{"formula": "MgHf2Pt4Zn", "sg": "R-3m", "xc": "HSE", "average DOS within approximately ±0.2 eV of the Fermi level [states/eV per atom]": 0.395}
{"formula": "Nb5Te2", "sg": "I4/mmm", "xc": "vdW-DF-cx", "average DOS within approximately ±0.2 eV of the Fermi level [states/eV per atom]": 0.843}
{"formula": "rhombohedral Pd3 Rh2", "sg": "R-3m, rhombohedral", "case": "at 8 GPa", "xc": "WC", "average DOS within approximately ±0.2 eV of the Fermi level [states/eV per atom]": 1.685}
{"formula": "Ba2Pd2Al", "sg": "Fdd2", "xc": "GGA-PBEsol", "average DOS within approximately ±0.2 eV of the Fermi level [states/eV per atom]": 0.683}
{"formula": "Ti2Co3Cu", "sg": "R-3m", "xc": "mBEEF", "remark": "doubtful", "average DOS within approximately ±0.2 eV of the Fermi level [states/eV per atom]": 0.775, "spin polarisation in the vicinity of the Fermi level [%]": -18.66, "maximum atom-resolved spin moment [Bohr magnetons]": 1.521}
{"formula": "L12 Ni3Fe", "sg": "Pm-3m", "case": "+4.5% biaxial strain in the (111) plane", "observed": "unstrained Ni3Fe (Pm-3m): ordered moment 3 μB (for Fe, ordered alloy, approximate value, neutron scattering)", "xc": "HSE", "average DOS within approximately ±0.2 eV of the Fermi level [states/eV per atom]": 0.157, "spin polarisation in the vicinity of the Fermi level [%]": 64.18, "maximum atom-resolved spin moment [Bohr magnetons]": 3.594, "strain energy [meV per atom]": 52.19, "mean biaxial stress (tension positive) [GPa]": 14.72}
{"formula": "orthorhombic Au1 Li2", "sg": "Immm, orthorhombic", "xc": "PBEsol+D3+SOC", "average DOS within approximately ±0.2 eV of the Fermi level [states/eV per atom]": 0.252, "Fermi-surface average of v_F [10⁵ m/s]": 7.967}
{"formula": "Ba3Sb2Si2", "sg": "Immm", "xc": "r²SCAN", "average DOS within approximately ±0.2 eV of the Fermi level [states/eV per atom]": 0.536}
{"formula": "tetragonal Co1 Pd2 Pt2", "sg": "I4/mmm, tetragonal", "case": "at 5 GPa", "xc": "LDA", "average DOS within approximately ±0.2 eV of the Fermi level [states/eV per atom]": 1.296, "spin polarisation in the vicinity of the Fermi level [%]": -12.27, "maximum atom-resolved spin moment [Bohr magnetons]": 1.957}
{"formula": "monoclinic S3 W2", "sg": "P2₁/m, monoclinic", "case": "-0.5% biaxial strain in the (001) plane", "xc": "MVS", "average DOS within approximately ±0.2 eV of the Fermi level [states/eV per atom]": 0.294}
{"formula": "δ-Pd₂Al₃", "xc": "r²SCAN", "average DOS within approximately ±0.2 eV of the Fermi level [states/eV per atom]": 0.213, "G_Hill [GPa]": 71.89, "E_VRH [GPa]": 184.4, "second-order elastic constant C11 [GPa]": 229.7, "second-order elastic constant C12 [GPa]": 94.70, "second-order elastic constant C13 [GPa]": 87.39}
{"formula": "Mg4Pd3In", "sg": "P4/mmm", "case": "-1.2% uniaxial strain along [001]", "xc": "optB88-vdW", "average DOS within approximately ±0.2 eV of the Fermi level [states/eV per atom]": 0.326}